{"formula": "MgPSe3", "sg": "R-3", "xc": "MVS", "remark": "doubtful: differences from other cells or methods may come from unequal k-meshes, smearings or other settings", "hole mass (harmonic mean over directions) [m_e]": 0.865}
{"formula": "tetragonal hafnium tantalum germanide HfTaGe", "sg": "I4/mmm", "case": "Zr_Hf defect, 25% Zr substitution", "xc": "r2SCAN", "lattice constant a [Å]": 3.857, "lattice constant c [Å]": 14.78, "mean distance from the doped site to its 5 nearest neighbours [Å]": 2.794, "change in volume per atom [%]": 0.614}